Q: What does r2SCANh give for CuMn6(P3O10)(P2O7)2 (P21/m)?
A: The largest atomic moment is 4.25 μB, the magnetisation is 0.00 T and the lead of parallel spins over the best other order is -1 meV per magnetic atom.

Task: estimate the DFT (r2SCAN) result for SrBiO2(NO3) (Cmcm).
Answer: shear modulus 16 GPa and Young's modulus 42 GPa

Q: What does DFT (r2SCAN) give for GeIrY₂(001) (P2₁/m)?
A: The surface energy is 1.2 J/m2.

Q: What does evGW0 from r2SCAN give for GeN₂OSi (Cm)?
A: The least direct gap by evGW0 is 6.42 eV.

Task: estimate the DFT-PBEsol result for ZrVGe (I4/mmm).
Answer: bulk modulus 160 GPa

Task: estimate the r2SCAN+rVV10 result for Cd₈Cu₁₆ReS₁₆Sn₇Te₁₆ (Fmm2) (remark: the magnetic order is undecided).
Answer: largest atomic moment 0.47 μB, magnetisation 0.01 T and lead of parallel spins over the best other order -1 meV per magnetic atom

Q: What does DFT (r2SCAN) give for α-zirconium(101̄1)?
A: The work function is 3.8 eV.
Measurements on Zr (P63/mmc) find a work function of 4.12 eV (thermionic emission).

Task: estimate the DFT (r2SCAN) result for Pd₄Sc₃ (R3̄).
Answer: theoretical band gap 0.0 eV